HISS run on N_O near the a-HfO2/a-SiO2 interface, z = 0.7 Å into a-HfO2 (z = 0 at interface 1), bonding neighbors: 1 Hf, 1 Si (remark: one site in one model; one charge is only metastable; the glass itself may hold the carrier; not converged with the cell's size; the same calculation in HSE06 missed its lab check) finished: transition level above valence band of amorphous HfO2 (+3/+2) = -0.18 eV